CaYLiS$_{3}$ (C2/m) by SevenNet-l3i5 (machine-learned potential) (remark: without LO-TO splitting) => highest Γ-point phonon frequency 386 1/cm
Ba$_{3}$Ga$_{2}$WO$_{9}$ (P-3m1) by DFT-PBEsol (remark: without LO-TO splitting) => highest Γ-point phonon frequency 781 1/cm
CoAg$_{5}$ (P4/mmm) by MACE-MPA-0 (machine-learned potential) (remark: without LO-TO splitting) => highest Γ-point phonon frequency 170 1/cm
Cd$_{2}$Mg$_{2}$SeS$_{3}$ (C2) by DFT-HSE06 (remark: without LO-TO splitting) => highest Γ-point phonon frequency 343 1/cm
Hf$_{2}$ZrTe$_{3}$H$_{6}$ (Cm) by PET-OMAD-S (machine-learned potential) (remark: without LO-TO splitting) => highest Γ-point phonon frequency 1351 1/cm
Mg$_{4}$TaO$_{5}$ (I4/m) by DFT-r2SCAN (remark: without LO-TO splitting) => highest Γ-point phonon frequency 551 1/cm
MgSiAsP (I212121) by DFT-PBEsol (remark: without LO-TO splitting) => highest Γ-point phonon frequency 464 1/cm
Ga$_{3}$AlN$_{3}$Sb (Cm), biaxial ε$_{∥}$ = -2.4%, (001) plane by DFT-PBEsol (remark: without LO-TO splitting) => highest Γ-point phonon frequency 604 1/cm
InGaSe$_{2}$ (P3m1), under 1.5 GPa pressure by HSE06+D3 (remark: without LO-TO splitting) => highest Γ-point phonon frequency 279 1/cm
Ca$_{2}$Pd$_{4}$SiGeBi$_{2}$ (Amm2) by SevenNet-0 (machine-learned potential) (remark: without LO-TO splitting) => highest Γ-point phonon frequency 348 1/cm
MgInZr$_{8}$Cu$_{2}$ (I4/mmm) by DFT-PBEsol (remark: without LO-TO splitting) => highest Γ-point phonon frequency 253 1/cm
NaLaOsH$_{6}$ (F-43m) by PET-MAD-S 1.6 (machine-learned potential) (remark: without LO-TO splitting) => highest Γ-point phonon frequency 1980 1/cm
VO (P4/nmm) by DFT-HSE06 (remark: without LO-TO splitting) => highest Γ-point phonon frequency 522 1/cm
HfMoSn$_{2}$S$_{8}$ (C2/m), under 0.5 GPa pressure by DFT-r2SCAN (remark: without LO-TO splitting) => highest Γ-point phonon frequency 342 1/cm
BiInSe$_{3}$ (R3m), under 3 GPa pressure by r²SCAN+D3(BJ) (remark: without LO-TO splitting) => highest Γ-point phonon frequency 203 1/cm
NiAlAs (F-43m), on the lattice of NiAlP by DFT-r2SCAN (remark: without LO-TO splitting) => highest Γ-point phonon frequency 337 1/cm